Computed values

HSE06 gives the point defect As(i) in monoclinic Ga2O3 (in the most stable geometry along its diffusion pathway) (remark: a rival form or path lies close; not checked against measurements) a lowest principal value of the elastic dipole (positive if it expands the crystal) (charge +3, Fermi level at the valence band top) of 22.1 eV, a middle principal value of the elastic dipole (positive if it expands the crystal) (charge +3, Fermi level at the valence band top) of 23.1 eV and a highest principal value of the elastic dipole (positive if it expands the crystal) (charge +3, Fermi level at the valence band top) of 27.0 eV. HSE06 predicts that the V(O)-Zn(Ga) complex in ZnGaInO4 [P2/m, monoclinic] (cation-ordered structure, lowest-energy configuration for each charge state) (remark: not checked against measurements) has a lowest principal value of the elastic dipole (positive if it expands the crystal) (charge +1, Fermi level at the valence band top) of 3.3 eV, a middle principal value of the elastic dipole (positive if it expands the crystal) (charge +1, Fermi level at the valence band top) of 4.6 eV and a highest principal value of the elastic dipole (positive if it expands the crystal) (charge +1, Fermi level at the valence band top) of 8.2 eV. DD-r2SCAN gives Cl on O's site next to a vacancy of O in monoclinic ZrO2 [P21/c] (in its lowest form at each charge) (remark: the supercell may bias an open shell's anisotropy; not checked against measurements) a lowest principal value of the elastic dipole (positive if it expands the crystal) (charge +2, Fermi level at the valence band top) of -1.7 eV, a middle principal value of the elastic dipole (positive if it expands the crystal) (charge +2, Fermi level at the valence band top) of 4.4 eV and a highest principal value of the elastic dipole (positive if it expands the crystal) (charge +2, Fermi level at the valence band top) of 15.2 eV. r2SCAN gives the point defect C(O) in ZnO (ground-state configuration in each charge state) (remark: not checked against measurements) a lowest principal value of the elastic dipole (positive if it expands the crystal) (charge -1, Fermi level at the valence band top) of -0.7 eV, a middle principal value of the elastic dipole (positive if it expands the crystal) (charge -1, Fermi level at the valence band top) of 3.0 eV and a highest principal value of the elastic dipole (positive if it expands the crystal) (charge -1, Fermi level at the valence band top) of 3.0 eV. DD-r2SCAN gives the point defect Cl(N) in AlN (ground-state configuration in each charge state) (remark: not checked against measurements) a lowest principal value of the elastic dipole (positive if it expands the crystal) (charge +1, Fermi level at the valence band top) of 14.1 eV, a middle principal value of the elastic dipole (positive if it expands the crystal) (charge +1, Fermi level at the valence band top) of 16.3 eV and a highest principal value of the elastic dipole (positive if it expands the crystal) (charge +1, Fermi level at the valence band top) of 24.9 eV. DD-r2SCAN predicts that vanadium replacing Hf in monoclinic HfO2 (ground-state configuration in each charge state) (remark: the supercell may bias an open shell's anisotropy; not checked against measurements) has a lowest principal value of the elastic dipole (positive if it expands the crystal) (charge 0) of -11.9 eV, a middle principal value of the elastic dipole (positive if it expands the crystal) (charge 0) of -7.9 eV and a highest principal value of the elastic dipole (positive if it expands the crystal) (charge 0) of -5.5 eV. DD-r2SCAN gives a vacancy of O next to a vacancy of O in rutile GeO2 [P42/mnm] (in its lowest form at each charge) (remark: not checked against measurements) a lowest principal value of the elastic dipole (positive if it expands the crystal) (charge 0) of -8.7 eV, a middle principal value of the elastic dipole (positive if it expands the crystal) (charge 0) of 3.1 eV and a highest principal value of the elastic dipole (positive if it expands the crystal) (charge 0) of 8.7 eV. DD-r2SCAN predicts that the point defect Hg(In) in bixbyite In2O3 [Ia-3, cubic] (ground-state configuration in each charge state) (remark: the supercell may bias an open shell's anisotropy; not checked against measurements) has a lowest principal value of the elastic dipole (positive if it expands the crystal) (charge 0) of 2.6 eV, a middle principal value of the elastic dipole (positive if it expands the crystal) (charge 0) of 5.7 eV and a highest principal value of the elastic dipole (positive if it expands the crystal) (charge 0) of 6.7 eV. DD-r2SCAN gives the point defect P(N) in GaN (ground-state configuration in each charge state) (remark: not checked against measurements) a lowest principal value of the elastic dipole (positive if it expands the crystal) (charge +1, Fermi level at the valence band top) of 14.4 eV, a middle principal value of the elastic dipole (positive if it expands the crystal) (charge +1, Fermi level at the valence band top) of 20.0 eV and a highest principal value of the elastic dipole (positive if it expands the crystal) (charge +1, Fermi level at the valence band top) of 21.6 eV. HSE06 predicts that the Mg(C)-As(C) complex in diamond (C) (ground-state configuration in each charge state) has a lowest principal value of the elastic dipole (positive if it expands the crystal) (charge 0) of 25.1 eV, a middle principal value of the elastic dipole (positive if it expands the crystal) (charge 0) of 68.6 eV and a highest principal value of the elastic dipole (positive if it expands the crystal) (charge 0) of 68.6 eV. r2SCAN gives the V(N)-V(B) complex in BN [F-43m, cubic] (ground-state configuration in each charge state) (remark: not checked against measurements) a lowest principal value of the elastic dipole (positive if it expands the crystal) (charge -2, Fermi level at the valence band top) of -0.5 eV, a middle principal value of the elastic dipole (positive if it expands the crystal) (charge -2, Fermi level at the valence band top) of -0.5 eV and a highest principal value of the elastic dipole (positive if it expands the crystal) (charge -2, Fermi level at the valence band top) of -0.2 eV. r2SCAN predicts that interstitial O in hcp Ru [P63/mmc] (in the lowest form on its migration path) (remark: the same calculation in PBEsol missed its lab check) has a lowest principal value of the elastic dipole (positive if it expands the crystal) of 19.3 eV, a middle principal value of the elastic dipole (positive if it expands the crystal) of 19.3 eV and a highest principal value of the elastic dipole (positive if it expands the crystal) of 33.0 eV.